Calculated properties

Task: estimate the PBEsol result for Ga diffusion in Cu (bulk) (remark: the same calculation in r2SCAN missed its lab check).
Answer: vacancy-mediated migration barrier of substitutional Ga on Cu sites, as an Ga–vacancy pair 0.84 eV